Simulation summary

formula & space group & method & remark & mixing energy relative to Sn$_{2}$Bi$_{2}$Te$_{5}$ and Sn$_{2}$Bi$_{2}$S$_{5}$ in the Cm structure [meV per atom] \\
\hline
monoclinic Sn$_{2}$Bi$_{2}$Te$_{2}$S$_{3}$ & Cm, no. 8 & hybrid DFT (HSE06) & doubtful: it includes the strain energy of another functional's geometry & 32.01 \\